r²SCAN predicts that Tb6Co2Ga (No. 71) has a compression modulus of 55 GPa.